Computed values

Compound  Space group  Theory  Result
ErPuI6  R-3  r²SCAN+rVV10  electric field gradient V_zz at I 21.8 ×10²¹ V/m²; η of the EFG at I 0.51; magnitude of the I quadrupole coupling constant 363 MHz; highest-frequency I NQR line 104 MHz
CdSbS2Cl  Pnma  r²SCAN  E_form -0.7 eV/atom
CuFeCm2O6  P21/c  r²SCAN+U  magnetic moment on the copper atom -0.87 μ_B; magnetic moment on the iron atom 3.79 μ_B
PtRhO4  I41md  r²SCAN  average Pt Bader charge 1.79 e; average Rh Bader charge 1.68 e; average O Bader charge -0.87 e